Simulation summary

Task: estimate the the study of doping limits (r2SCAN, against HSE06's band edges) result for CaLu₂Se₄ (space group No. 62).
Answer: n-type Fermi-level limit below E_C -0.55 eV, p-type dopability limit above the valence band edge 0.35 eV and doping limit (lesser of n-type and p-type) -0.55 eV

Q: What does the study of doping limits (r2SCAN+rVV10, against HSE06's band edges) give for Ag2ZnSiS4 (space group Pc)?
A: The n-type Fermi-level limit below E_C is 1.241 eV and the p-type dopability limit above the valence band edge is 0.33 eV.

Q: What does the study of doping limits (r2SCAN, against HSE06's band edges) give for SrCu₂GeS₄ (space group No. 154)?
A: The n-type Fermi-level limit below E_C is 1.12 eV, the p-type dopability limit above the valence band edge is -0.22 eV and the doping limit (lesser of n-type and p-type) is -0.22 eV.

Q: What does the study of doping limits (r2SCAN, against HSE06's band edges) give for ZrPdSn (space group F-43m)?
A: The n-type Fermi-level limit below E_C is -0.80 eV and the p-type dopability limit above the valence band edge is -0.55 eV.

Q: What does the study of doping limits (r2SCAN, against HSE06's band edges) give for SnSi₂O₆ (space group No. 15)?
A: The n-type Fermi-level limit below E_C is -0.75 eV.

Task: estimate the the study of doping limits (r2SCAN, against HSE06's band edges) result for BaCu₂Se₂ (space group No. 62).
Answer: n-type Fermi-level limit below E_C 1.28 eV, p-type dopability limit above the valence band edge -0.60 eV and max(n-type doping limit below CBM, p-type doping limit above VBM) 1.28 eV

Q: What does the study of doping limits (r2SCAN+rVV10, against HSE06's band edges) give for MgIn2Se4 (space group R-3m)?
A: The n-type Fermi-level limit below E_C is -0.39 eV and the p-type dopability limit above the valence band edge is 0.88 eV.

Task: estimate the the study of doping limits (r2SCAN+rVV10, against HSE06's band edges) result for stannite-type CuZn₂GaS₄.
Answer: n-type Fermi-level limit below E_C 0.908 eV and p-type dopability limit above the valence band edge 0.35 eV

Q: What does the study of doping limits (r2SCAN, against HSE06's band edges) give for LiBaBS₃ (space group No. 14)?
A: The n-type Fermi-level limit below E_C is 0.76 eV, the p-type dopability limit above the valence band edge is 0.22 eV and the max(n-type doping limit below CBM, p-type doping limit above VBM) is 0.76 eV.

Task: estimate the the study of doping limits (r2SCAN+rVV10, against HSE06's band edges) result for In₂O(PO₄) (space group No. 2).
Answer: n-type Fermi-level limit below E_C -0.05 eV and p-type dopability limit above the valence band edge 0.97 eV

Task: estimate the the study of doping limits (r2SCAN, against HSE06's band edges) result for AgCuCdSiTe₄ (space group No. 82).
Answer: n-type Fermi-level limit below E_C 0.70 eV, p-type dopability limit above the valence band edge 0.00 eV and doping limit (lesser of n-type and p-type) 0.00 eV

Task: estimate the the study of doping limits (r2SCAN, against HSE06's band edges) result for KInTe₂ (space group No. 140).
Answer: n-type Fermi-level limit below E_C -0.14 eV